At the HISS level, the (001) surface plane of FeAlGe (space group P4/nmm) (slab thickness = 16.4 Å) (remark: doubtful: it includes the strain energy of another functional's geometry) shows a surface energy γ of 1.52 J/m^2.

At the SCAN0 level, a neutral vacant selenium site (next to 3 Mg and 3 Pb) in MgPbSe2 (space group P-1) (simulation box of 32 atoms) (remark: doubtful) shows a calculated maximum bandgap in the neighbourhood of the Fermi energy of 1.067 eV.

According to SevenNet-0 (machine-learned potential), the (100) surface plane of Sr2GdO4 (space group Pbam) (slab thickness = 15.3 Å) has a surface energy γ of 0.96 J/m^2.

At the PET-OMat-S (machine-learned potential) level, indium at the zinc position in Sr2Zn2Sb2O (space group P63/mmc) (1 in every 12 substituted) shows an energy of substitution of 0.74 eV.

At the AM05 level, the (010) surface plane of BaScCuSe3 (space group P21/m) (slab thickness = 8.0 Å) shows a VBM depth below vacuum of 4.61 eV.

At the DFT-r2SCAN level, a neutral vacant niobium site (site 2 of 2) in YLuNb2O8 (space group P2) (simulation box of 24 atoms) (remark: doubtful) shows a maximum spin magnetic moment on a single atom of 0.964 μB.

At the SevenNet-l3i5 (machine-learned potential) level, sodium at the titanium position in geikielite (magnesium metatitanate) (1 in every 8 substituted) shows an energy of substitution of 10.39 eV.

At the BEEF-vdW level, Cd2HgO3 (space group R-3m) shows a calculated bandgap of 0.00 eV.

According to DFT-HSE06, the (110) surface plane of FeCo2 (space group C2/m) (slab thickness = 13.6 Å) has a vacuum work function of 4.00 eV.

According to HSE12+SOC, the (110) surface of RbAlS2 (space group Ama2) (10.5 Å film) (remark: doubtful: it includes the strain energy of another functional's geometry) has a surface energy γ of 0.55 J/m^2.

According to DFT-PBEsol, tellurium at the sulfur position (site 4 of 4) in a sheet of Hf3TiS4Se4 (1 in every 12 substituted) has a VBM depth below vacuum of 5.54 eV.

According to HISS, the (010) surface plane of Ti5WGe2Si2 (space group Cmmm) (slab thickness = 6.5 Å) has a density of states N(E) averaged over approximately E_F ± 0.2 eV of 0.437 states/eV per atom.